Simulation summary

With LAK on r²SCAN geometries, we obtain for a Zn atom (bonded to 4 O; 3.11 Å from the defect) at an O vacancy (charge +2; the missing O was bonded to 1 In, 2 Ga and 1 Zn; nearest metals In at 2.2 Å, Ga at 2.2 Å, Ga at 2.4 Å, Zn at 3.1 Å and Ga at 3.2 Å) in amorphous In-Ga-Zn-O (In:Ga:Zn = 4:2:3) (remark: such values missed their lab check; a learned potential made the glass; the structure isn't a minimum in HSE06) a C_Q(⁶⁷Zn) of 23.6 MHz.

Calculations on a substrate-free ZrO2 film 8 cation layers thick, cut parallel to the (100) plane of the tetragonal P42/nmc crystal (indices referred to a 3.6 × 3.6 × 5.2 Å cell, in-plane lattice parameters optimized, as-cut areas used, clean surfaces) with one-shot HSE06 on r²SCAN+rVV10 orbitals and geometries (remark: not checked against measurements; the film left that phase as it relaxed, and what it became depends on the search; the k-mesh can miss a band edge) yield an average ionization potential of the two surfaces of 7.61 eV, a mean electron affinity of the two faces of 2.02 eV and a calculated bandgap (counting any surface states) of 5.59 eV.

With DD-RSH-CAM, we obtain for hydrogen at an interstitial site (H_i) in rhombohedral BTO (remark: a lower state may be missing; not checked against measurements) an emission linewidth at 300 K for hole capture by the 0 charge state of 0.69 eV.

Calculations on a surface Mg atom (bonded to 5 O, and to N of the adsorbate; 1.1 Å below the adsorbate-free surface's top heavy atom; one of 3 alike) beside the adsorbed product of the step OH* + aniline → NHPh* + H2O on hydroxyl-covered MgO(111) bearing 13.1 bridge-bonded OH per nm² (θ = 1.09 nm⁻²) with PBEsol ΔSCF on r²SCAN+rVV10 geometries (remark: its calibration, in a metal, may not carry over; the product may have lower forms) yield an E_B(Mg 2p3/2) (adsorbate-free surface E_vac = 0, calibrated to one experimental line) of 51.45 eV.

With DFT (PBEsol), we obtain for wurtzite AlN with Zn on 2.08% of the cation sites and O on 2.08% of the anion sites (unstressed single-domain crystal, disorder represented by a single Al47ZnN47O quasirandom cell) (remark: the same calculation in r2SCAN+rVV10 missed its lab check) a piezoelectric modulus d33 of 6.0 pm/V, a piezoelectric modulus d31 of -2.5 pm/V, a piezoelectric modulus d15 of -3.1 pm/V and a d33,f with in-plane substrate clamping, along c of 4.49 pm/V.

With DFT (PBEsol), we obtain for the perovskite phase of SrTiO3 ((110) film clamped to the lattice of SrRuO3, space group Cc, pseudocubic axes a ≤ b, single domain at 0 K and fixed strain) (remark: the same calculation in r2SCAN+rVV10 missed its lab check; a very soft mode makes the permittivity uncertain normal to the film; functionals disagree over twofold along one direction; functionals disagree on how polar it is; the cell is polar, so this may be a frozen ferroelectric's response; omits the quantum motion that keeps real SrTiO3 non-polar) a minimum eigenvalue of the total (electronic + ionic) dielectric tensor of 132, an intermediate principal static dielectric constant of 275 and a largest eigenvalue of the static dielectric tensor of 280.

Calculations on c-Si (Fd-3m) at a substitutional Sn doping level of 7.7×10²⁰ cm⁻³ (atomic fraction 1.56%) (neutral dopants in a periodic supercell, undoped r2SCAN lattice parameters, without SOC) with TASK on r²SCAN geometries (remark: not checked against measurements) yield a no. of free carriers per dopant (host conduction or valence band) of 0.00.

Calculations on Hg substituting for Al at the Σ7 (321)[-111] symmetric tilt grain boundary in fcc Al (one Hg atom per 0.30 nm² of boundary, pulled along its normal at 0 K with the lateral lattice held, 52-site bicrystal 4.9 Å across at its narrowest with boundaries 14 Å apart, strain counted from the clean bicrystal's length, tension positive) with DFT (PBEsol) (remark: not fully relaxed) yield a σ_n at ε = 21% of 5.6 GPa.

Calculations on As on Ga's site with added H near the interface of Al2O3 on As-terminated In0.5Ga0.5As(001) (8.3 Å below the upper Al2O3/As-terminated In0.5Ga0.5As(001) interface (interface 1), in the In0.5Ga0.5As) with r2SCAN meta-GGA (remark: one site in one model; the passivant doesn't stay bonded at the defect; not checked against measurements) yield a binding energy E_b referenced to an isolated H atom, positive for a bound state, with the defect charge unchanged at +1 of 2.13 eV, a binding energy with respect to free atomic hydrogen (positive if favorable) for a Fermi level at the In0.5Ga0.5As valence band edge of 2.13 eV, a H binding energy relative to the gas-phase atom (positive when bound, E_F midway between the VBM and CBM of In0.5Ga0.5As) of 2.13 eV and a binding energy relative to an isolated H atom with the Fermi level at the conduction band minimum of In0.5Ga0.5As (positive = bound) of 2.13 eV.

With RPBE//PBE0-D3(BJ), we obtain for the gas-phase reaction W((CH3)3CN)2(N(CH3)2)2 → W((CH3)3CN)(N(CH3)2)2 + (CH3)3CN (remark: not checked against measurements; a species has a lower, rearranged form) a 298 K enthalpy of reaction of 471.0 kJ/mol.

Calculations on monoclinic (P21/c) ZrO2 with Al on 12.5% of the cation sites and W on 6.25% of the cation sites (stress-free, one quasi-random Zr26Al4W2O64 cell) with r²SCAN+rVV10 yield a mean net Bader charge of Al of 2.59 e, a mean net Bader charge of Zr of 2.68 e, a mean net Bader charge of W of 3.12 e and a mean net Bader charge of O of -1.35 e.

With r²SCAN+rVV10, we obtain for anatase-type TiO2 with Ti-site co-doping by 1 Pb and 2 Ta per 8 formula units (lowest-energy configuration found, zero stress, space group P2) (remark: not checked against measurements) a largest deviation of O from its ideal lattice site of 0.83 Å.

With RPBE-D3//r²SCAN+rVV10, we obtain for H2 on hydroxylated wurtzite ZnO(0001) (5.6 bridging OH/nm²) (associative (non-dissociative) adsorption at 0.92 nm⁻²) (remark: not checked against measurements; the slab has an unscreened polarization field) an adsorption energy (negative if bound) of -0.14 eV.

Calculations on a C atom (bonded to 3 H and C) of intact adsorbed MeCHO on uncovered (110) face of tungsten (θ = 0.88 nm⁻²) with RPBE ΔSCF on r²SCAN+rVV10 geometries (remark: its lab check passed, but had no case like this) yield a C 1s binding energy (referenced to the Fermi level, calibrated to one measured line) of 284.80 eV.

Calculations on a surface Cl atom (bonded to 2 Ga; 0.3 Å below the surface's top heavy atom; one of 3 alike) of GaN(0001) with 0.75 Cl per top-layer Ga atom with HSE06 ΔSCF on r²SCAN+rVV10 geometries (remark: its lab check passed, but had no case like this; the slab has an unscreened polarization field) yield a Cl 2p3/2 binding energy (referenced to the vacuum level, calibrated to one measured line) of 204.96 eV.

With r2SCAN meta-GGA, we obtain for the hydrogen-oxygen pair (H_i–O_i) in silicon (net spin moment: 0 μB for charge +1, 1 μB for charge 0) (remark: one charge is never the lowest (negative U); from an extrapolated curve; such barriers missed their lab check, and real ones can be far lower) a classical thermal barrier for electron capture from the 1D configuration-coordinate model, starting charge state +1 of 0.10 eV and a height of the crossing point above the initial-state minimum in the configuration coordinate diagram, hole capture at q = 0 of 0.81 eV.